DFT results

* cubic C in Fd-3m, Tl_C at the (111) CTB, charge state -1: HSE06 on r2SCAN geometries (remark: not checked against measurements) segregation energy at the site closest to the fault plane (negative = bound) -0.606 eV
* hexagonal GaN in P63mc, vacancy on the N site at the prismatic (11-20) SF, displacement vector 1/2[1-101], charge state +1: r2SCAN (remark: not checked against measurements) segregation energy at the site closest to the fault plane (negative = bound) -0.486 eV
* cubic TiN in Fm-3m, Ti vacancy at the (110) unstable stacking fault along the 1/2[1-10] slip path: RPBE on r2SCAN geometries (remark: not checked against measurements) segregation energy at the site closest to the fault plane (negative = bound) -0.132 eV
* one Cu atom replacing one Sc atom 2.6 Å under the Sc-terminated (010) face of ScSi, axes c < a < b: r2SCAN+rVV10 on rescaled rev-vdW-DF2 geometries (remark: the same calculation in rev-vdW-DF2 missed its lab check on pure metals; reference state: run without spin, though it may be magnetic) E_seg (vs. equivalent site 4.8 Å deep, negative when this site is preferred) -0.03 eV
* cubic Ir in Fm-3m, Be_Ir at the (111) CTB: PBEsol on r2SCAN geometries (remark: not checked against measurements) segregation energy at the site closest to the fault plane (negative = bound) -0.183 eV
* cubic GaSb in F-43m, Tl_Ga at the (111) intrinsic stacking fault, charge state 0: r2SCAN (remark: not checked against measurements) segregation energy at the site closest to the fault plane (negative = bound) -0.032 eV, change in fault energy per 1% of sites, estimated for a dilute random solid solution 0.0 mJ/m²
* cubic Mo in Im-3m, As substituting for Mo at the unstable stacking fault for 1/2[11-1] slip on (112): RPBE on r2SCAN geometries (remark: not checked against measurements) segregation energy at the site closest to the fault plane (negative = bound) -1.047 eV
* single N-for-Cu substitution 1.0 Å under the terminating Al plane of θ-CuAl2(001), optimized geometry has N off its nominal site: BEEF-vdW on rescaled rev-vdW-DF2 geometries (remark: the same calculation in rev-vdW-DF2 missed its lab check on pure metals; metastable, as a structure with a displaced host atom lies lower; reference state: metastable, as the impurity lies lower away from the site) E_seg (vs. equivalent site 3.5 Å deep, negative when this site is preferred) -1.05 eV